ferroelectric Pca2_1 Hf0.5Zr0.5O2(001) film sandwiched between W(110) electrodes under short-circuit conditions, 8 cation planes thick, ordered alloy, bcc W strained to fit the film, abrupt single-domain model, polarization counted from cubic fluorite, with Mo in place of all the outermost cations and 1 O added for each outermost cation at its top interface, polarized away from the top interface, at the interface that the polarization points away from
functional: r2SCAN+rVV10
remark: not checked against measurements; the film reconstructed here
areal density of contacts from the film's O to the electrode's W: 32.8 per nm²
shortest length of contacts from the film's O to the electrode's W: 1.98 Å
mean length of contacts from the film's O to the electrode's W: 2.13 Å
areal density of contacts from the film's Mo to the electrode's W: 22.7 per nm²
shortest length of contacts from the film's Mo to the electrode's W: 2.81 Å
mean length of contacts from the film's Mo to the electrode's W: 3.43 Å